DFT results

We ran HSE06 + SOC on n-type conduction in rhombohedral Nb3TaLi4O12 (R3, #146) and found that its Seebeck coefficient at 300 K and a carrier concentration of 1e+18 cm⁻³ is -712 μV K⁻¹, its Seebeck coefficient at 300 K and a carrier concentration of 1e+19 cm⁻³ is -514 μV K⁻¹, its Seebeck coefficient at 300 K and a carrier concentration of 1e+20 cm⁻³ is -318 μV K⁻¹ and its Seebeck coefficient at 300 K and a carrier concentration of 1e+21 cm⁻³ is -142 μV K⁻¹.